First-principles data

Formula; Theory; Remark; VBO (film − the substrate) [eV]; CBO (film − the substrate) [eV]
F-43m InP(110) on Pnnm RuAs2(010); r2SCAN+rVV10 with HSE06 band edges; -; -0.174; 0.210
P-421m AgYTe2(001) on Ia-3 Lu2O3(100); r2SCAN+rVV10 with HSE06 band edges; -; 3.26; -1.02
Pnma SnSe(100) on P-4m2 AlInP2(100) [zincblende (110)]; r2SCAN+rVV10 with HSE06 band edges; -; 0.549; -0.655
CaPtO3 (010)/calcium orthostannate (010); r2SCAN+rVV10 with HSE06 band edges; -; 0.789; -0.577
niobium pentoxide (100)/cubic hafnium oxide (110); r2SCAN+rVV10 with HSE06 band edges; -; -0.394; -1.72
AlInAs2 (100) [zincblende (110)]/zinc telluride (110); r2SCAN+rVV10 with HSE06 band edges; -; -0.0753; -0.711
CaMgC2O6 (10-14)/silver iodide (111)B; r2SCAN+rVV10 with HSE06 band edges; -; -2.32; 2.60
Immm RbO(001) on R-3m SrZrN2(10-14); r2SCAN+rVV10 with HSE06 band edges; -; 0.415; 2.77
magnesium silicon nitride (010)/beryllium sulfide (110); r2SCAN+rVV10 with HSE06 band edges; -; 0.206; 1.72
KSmS2 (0001)/calcium bromide (010); r2SCAN+rVV10 with HSE06 band edges; 4f levels left out; 5.18; 2.39
ruthenium diphosphide (010)/silicon carbide (110) (F-43m), lattice match 4; r2SCAN+rVV10 with HSE06 band edges; -; 0.551; -0.626
In5Cl9 (10-11)/hafnium germanate (112); r2SCAN+rVV10 with HSE06 band edges; -; 1.45; -1.11
F-43m GaAs(110) on R-3m RbLaS2(10-11); r2SCAN+rVV10 with HSE06 band edges; -; 1.45; -0.668
GeAsSe (001)/xenon (111); r2SCAN+rVV10 with HSE06 band edges; -; 1.96; -2.74
I4/mcm BaTe2(100) on R-3c ZnCO3(10-14); r2SCAN+rVV10 with HSE06 band edges; -; 3.88; -0.880
NaInS2 (10-14)/Ba3GeO (010); r2SCAN+rVV10 with HSE06 band edges; -; -2.52; -0.291
Ba3In2O6 (001)/Ba2ZnN2 (001); r2SCAN+rVV10 with HSE06 band edges; -; -1.62; -0.690
monoclinic bismuth vanadate (010)/SnSb2Te4 (0001); r2SCAN+rVV10 with HSE06 band edges; -; -2.69; 0.226
rhombohedral copper aluminum oxide (01-12)/nickel oxide (100); r2SCAN+rVV10 with HSE06 band edges; -; 1.16; 0.0278
lithium iodide (100)/arsenic triselenide (010); r2SCAN+rVV10 with HSE06 band edges; -; -0.502; 2.50
SiGe (110)/magnesium ditelluride (110); r2SCAN+rVV10 with HSE06 band edges; -; 0.975; 0.241
LiRhO2 (0001)/cubic zirconia (111); r2SCAN+rVV10 with HSE06 band edges; -; 3.43; 1.82
platinum(II) sulfide (101)/silicon (111); r2SCAN+rVV10 with HSE06 band edges; -; -0.249; 0.202
beryllium telluride (110)/barium stannate (100), lattice match 2; r2SCAN+rVV10 with HSE06 band edges; -; 2.69; 2.49
indium antimonide (110)/yttrium pyrogermanate (101), lattice match 2; r2SCAN+rVV10 with HSE06 band edges; -; 3.90; -1.84
rubidium fluoride (100)/CZTS (001), lattice match 2; r2SCAN+rVV10 with HSE06 band edges; -; -3.72; 2.69
Ca4Sb2O (001)/rubidium bromide (100), lattice match 2; r2SCAN+rVV10 with HSE06 band edges; -; 3.03; -0.966
barium orthovanadate (01-12)/indium antimonide (110); r2SCAN+rVV10 with HSE06 band edges; -; -3.44; 1.81
potassium telluride (110)/Sr2SnS4 (010); r2SCAN+rVV10 with HSE06 band edges; -; 0.547; -0.257
La2TiO5 (100)/Ga2AsP (100) [zincblende (110)], lattice match 2; r2SCAN+rVV10 with HSE06 band edges; -; -3.07; 0.262
cadmium cyanamide (01-12)/argon (100); r2SCAN+rVV10 with HSE06 band edges; -; 5.30; -1.51
cubic lanthanum oxide (110)/BaMg2Bi2 (10-11); r2SCAN+rVV10 with HSE06 band edges; -; -3.81; 0.532